Computed values

We ran PET-OMat-S (machine-learned potential) on CaGa2 (P63/mmc) (-1% biaxial strain in the (0001) plane) (remark: without LO-TO splitting) and found that its top zone-centre optical mode is 223 cm-1.
We ran DFT (PBE) on cubic Bi2RuAlO6 (Fm-3m) (at 4 GPa) (remark: doubtful) and found that its magnetization M is 0.05 μB/atom.